HSE06@PBE run on clinopyroxene magnesium metagermanate in C2/c, No. 15, (001) slab, 10.3 Å thick film finished: ionization potential = 8.00 eV